Simulation summary

Crystal; Space group; Case; Theory; Remark; Result
4H-silicon carbide; -; S dopant on a C site neighboring a S dopant on a C site; r2SCAN; S_C–S_C(+4) may not be converged; pair binding energy (energy cost of separating the pair) for S(C)^{••} + S(C)^{••} → (S(C)-S(C))^{••••} -1.83 eV
wurtzite ZnO; P63mc; S on O's site next to a vacancy of Zn; r2SCAN; S_O–v_Zn can rearrange into a lower defect; "pair binding energy (energy cost of separating the pair) for S(O)^{×} + V(Zn)^{•} → (S(O)-V(Zn))^{•} 1.70 eV; pair binding energy (energy cost of separating the pair) for S(O)^{×} + V(Zn)^{×} → (S(O)-V(Zn))^{×} 1.26 eV; pair binding energy (energy cost of separating the pair) for S(O)^{×} + V(Zn)′′ → (S(O)-V(Zn))′′ 0.68 eV"
monoclinic HfO2; P21/c; Ba on Hf's site next to Mg on Hf's site; r2SCAN; "the host may rearrange around Ba_Hf–Mg_Hf(0); the host may rearrange around Ba_Hf(0)"; pair binding energy (energy cost of separating the pair) for Ba(Hf)^{×} + Mg(Hf)^{×} → (Ba(Hf)-Mg(Hf))^{×} 1.76 eV
baddeleyite (zirconia); -; O vacancy neighboring a N dopant on an O site; PBE0; N_O–v_O(+6) may not be converged; pair binding energy (energy cost of separating the pair) for N(O)^{••••} + V(O)^{••} → (N(O)-V(O))^{••••••} -0.70 eV
anatase titanium dioxide; I41/amd; interstitial H atom neighboring a N dopant on an O site; HSE06; N_O–H_i(+6) may not be converged; pair binding energy (energy cost of separating the pair) for Fermi level in the middle of the gap -0.17 eV
ordered Hf0.5Zr0.5O2; Pc; Sr dopant on a Hf site neighboring an Al dopant on a Zr site, compositionally ordered alloy; PBE0; the host may rearrange around Al_Zr–Sr_Hf(0); pair binding energy (energy cost of separating the pair) for Al(Zr)^{×} + Sr(Hf)^{×} → (Al(Zr)-Sr(Hf))^{×} 1.46 eV
zinc-blende boron nitride; -; B vacancy neighboring a C dopant on a B site; r2SCAN; -; "pair binding energy (energy cost of separating the pair) for C(B)^{•} + V(B)^{×} → (C(B)-V(B))^{•} 0.20 eV; pair binding energy (energy cost of separating the pair) for C(B)^{•} + V(B)′ → (C(B)-V(B))^{×} 1.26 eV; pair binding energy (energy cost of separating the pair) for C(B)^{•} + V(B)′′ → (C(B)-V(B))′ 1.85 eV"
gallium nitride (GaN); -; Mn dopant on a Ga site neighboring a C dopant on a Ga site; HSE06; -; "pair binding energy (energy cost of separating the pair) for Fermi level at the valence band maximum 0.10 eV; pair binding energy (energy cost of separating the pair) for Fermi level in the middle of the gap 0.81 eV; pair binding energy (energy cost of separating the pair) for Fermi level at the conduction band minimum 0.81 eV; pair binding energy (energy cost of separating the pair) for neutral pair from neutral constituents 2.41 eV"
silicon (Si); -; interstitial Li atom neighboring a B substitutional; HSE06; -; pair binding energy (energy cost of separating the pair) for B(Si)′ + Li(i)^{•} → (B(Si)-Li(i))^{×} 0.49 eV
disilicon dinitride oxide (Si2N2O); Cmc21; Si vacancy neighboring an O-on-N antisite defect; PBE0; "O_N–v_Si can rearrange into a lower defect; v_Si can rearrange into a lower defect"; "pair binding energy (energy cost of separating the pair) for O(N)^{•} + V(Si)^{×} → (O(N)-V(Si))^{•} 1.75 eV; pair binding energy (energy cost of separating the pair) for O(N)^{•} + V(Si)′ → (O(N)-V(Si))^{×} 3.28 eV"
A-lanthanum oxide; -; La vacancy neighboring a Zr dopant on a La site; HSE06; "the host may rearrange around Zr_La–v_La(-4); Zr_La–v_La(-4) may not be converged"; pair binding energy (energy cost of separating the pair) for Zr(La)′ + V(La)′′′ → (Zr(La)-V(La))′′′′ 0.04 eV
tetragonal germanium dioxide; -; interstitial H atom neighboring a Ga dopant on a Ge site; HSE06; -; pair binding energy (energy cost of separating the pair) for Ga(Ge)′ + H(i)^{•} → (Ga(Ge)-H(i))^{×} 0.60 eV